First-principles data

MgZrCo4 [F-43m], neutral Co vacancy, 24-atom cell, from the pure elements by vdW-DF2 (remark: doubtful: it includes the strain energy of another functional's geometry) => defect formation energy 1.24 eV
Nb1 S2 Te2 W1 [Cm, monoclinic], ultrathin sheet, 1-layer by HSEsol => calculated band gap 0.00 eV
As6 Ga5 In2 Sb1 [Cm, monoclinic], neutral interstitial hydrogen atom (H$_{i}$), 42-atom cell, chemical potentials of the pure elements by DFT-PBEsol (remark: doubtful) => defect formation energy 1.46 eV
KInSbH [R3m] by DFT-PBEsol => shear modulus (Hill average) 12.34 GPa, Young's modulus (Hill average) 31.40 GPa, elastic constant C11 54.69 GPa, elastic constant C12 20.14 GPa, elastic constant C13 8.83 GPa
Pd1 Sc6 Si2(10$\bar{1}$0) surface [P$\bar{6}$2m, hexagonal], 12.6 Å thick film by DFT-PBEsol => work function 2.97 eV
Nb1 Si4 Zr1 [F222, orthorhombic] by DFT-r2SCAN => volume 15.5 Å³/atom
NbVO5 [P21/m] by HISS => calculated band gap 4.26 eV
ordered GaP$_{0.6}$As$_{0.4}$(100) surface [Imm2, orthorhombic], 7.8 Å thick film by DFT-PBEsol => ionization energy 5.19 eV
scheelite-type strontium molybdate(VI), rhodium incorporated on the molybdenum sublattice (Rh$_{Mo}$), 25% Rh-doped by DFT-HSE06 => lattice constant a 5.409 Å, lattice constant c 12.12 Å, mean distance from the doped site to its 4 nearest neighbours 1.769 Å, change in volume per atom 0.098 %
La4NS3Cl3 [P63mc], Ge substituting for N, 1 in 4 by DFT-r2SCAN => substitution energy 6.40 eV
Hf4 Ni1 Sn1 [P4/mcc, tetragonal], bismuth incorporated on the tin sublattice (Bi$_{Sn}$), substituted fraction x = 1/4 by BEEF-vdW => density of states within about 0.4 eV of the Fermi level 1.056 states/eV per atom
Fe5Ir [Cmmm], (100) surface, 8.1 Å film by DFT-r2SCAN => work function 4.90 eV
In1 N2 Ti3 [P6$_3$/mmc, hexagonal], neutral indium vacancy (V$_{In}$), 48-atom cell, chemical potentials of the pure elements by OFR2 (remark: doubtful: it includes the strain energy of another functional's geometry) => defect formation energy 2.06 eV
Fe1 Ga7 N1 [I4mm, tetragonal] by DFT-PBEsol (remark: doubtful: the cell and its end members may not have kept one structure) => energy of mixing from Fe8N and Ga8N in the I4/mmm structure 66.95 meV/atom
zircon-type EuCrO$_4$(100) surface, 10.9 Å thick film by DFT-r2SCAN => work function 4.79 eV
MgAl2Se4 [P-42m] by GW (G0W0 from r2SCAN) => calculated widest gap near the Fermi level 3.589 eV, calculated gap between filled and empty levels 3.589 eV
Nb1 W1, film with its surfaces parallel to the (111) planes, t ≈ 7 Å, outermost Nb atoms replaced with Mo by DFT-HSE06 => density of states within about 0.2 eV of the Fermi level 0.590 states/eV per atom
cesium dibromoiodate(I) [R$\bar{3}$m, rhombohedral], (10$\bar{1}$0)-oriented surface, 3.7 Å thick film by DFT-PBEsol (remark: doubtful: a label or description may not fit the structure that was computed) => surface energy 0.08 J/m2
iridium monoboride(100) surface [P4/nmm, tetragonal], 4.3 Å thick film by r2SCAN+SOC => work function 5.17 eV
Ag2 In1 Mg2 [P4/mbm, tetragonal] by DFT-PBEsol (remark: doubtful) => density of states within about 0.2 eV of the Fermi level 0.233 states/eV per atom
Fe2Zr3Si4 [C2/m], Ti substituting for Zr (13-fold site), 1 in 9 by r2SCAN+rVV10 => density of states within about 0.4 eV of the Fermi level 0.519 states/eV per atom
ordered Mg$_{0.4}$Cd$_{0.6}$S$_{0.2}$Te$_{0.8}$ [Cm, monoclinic] by PET-OMAD-S (machine-learned potential) => energy of formation -0.62 eV/atom
PtCoO$_2$ delafossite, chlorine incorporated on the oxygen sublattice (Cl$_{O}$), substituted fraction x = 1/14 by r2SCAN+rVV10 => substitution energy 4.07 eV
Eu1 Ge1 Si1 Zn2 [Cmcm, orthorhombic] by DFT-PBEsol => density 7.016 g/cm³, mean distance to the nearest neighbour 2.591 Å, lattice constant a 5.926 Å, lattice constant b 10.37 Å, lattice constant c 5.906 Å, mean distance from Si to its 5 nearest neighbours 2.462 Å